| Crystal | Symmetry | Functional | Remark | Mixing energy relative to NaSr2InBr6 and NaSr2InI6 in the R3 structure [meV/atom] |
|---|---|---|---|---|
| NaSr2InI5Br | P1 | PBEsol+D3 | doubtful: it includes the strain energy of another functional's geometry | 0.125 |